When B incorporated on the Ga sublattice in alpha-gallium sesquioxide (relaxed off-site B configuration, +4 charge state) is calculated with GGA-PBEsol (remark: rough, as an atom is too loosely held to be harmonic), the on-site force constant of B (softest direction) is 17.2 eV/Å², the on-site force constant of B (intermediate direction) is 31.6 eV/Å² and the on-site force constant of B (stiffest direction) is 40.3 eV/Å².